SrCa3Ru2Ga2 (space group Cm) by DFT-PBEsol => volume 28.6 Å³/atom